## orthorhombic SrMgZn2F8(010) (Cmmm, No. 65), film 10.6 angstroms in thickness
PET-MAD-S 1.6 (machine-learned potential) results
surface energy γ: 0.5 J m⁻²

## hexagonal CuGe(10-10) (P63/mmc, No. 194), film 13.1 angstroms in thickness
r2SCAN meta-GGA results
surface energy γ: 1.0 J m⁻²

## orthorhombic Nb8Fe(001) (Fmmm, No. 69), film 20.5 angstroms in thickness
HSE06 hybrid DFT results
remark: doubtful: it includes the strain energy of another functional's geometry
surface energy γ: 2.4 J m⁻²

## tetragonal Ti3RuPd4(110) (P4/mmm, No. 123), film 4.5 angstroms in thickness
BEEF-vdW results
remark: doubtful: it includes the strain energy of another functional's geometry
surface energy γ: 1.7 J m⁻²